compound & case & functional & remark & IR intensity per cell with the field normal to the surface [km/mol] \\
\hline
H-covered Si(001)-2×1 & band of the twist of GeH2 bonded to two Si (mixed with the wag of GeH2 bonded to two Si; 2 modes per cell) at the reacting site before the step H* + H* → H2(g) (with one atom from each of two neighbouring top atoms that aren't dimerised (GeH-H and GeH-H); each site atom also has an outer H), 2.4 nm² cell & r2SCAN+rVV10 & not checked against measurements; this method's intensities are noisy on Si and Ge, and weak ones by twofold or more & 0.0 \\
Q³ α-cristobalite SiO2(101) surface (4.9 SiOH nm⁻²) & band of the Si-O stretch of OH bonded to Si (mixed with the motion of the slab's own bonds; the lower in wavenumber of 2 such; one mode per cell) at the reacting site after the step O-H* + SiPh(OMe)3 → O-SiPh(OMe)2* + MeOH, 1.6 nm² cell & rev-vdW-DF2 & not checked against measurements; the product may have lower forms & 32 \\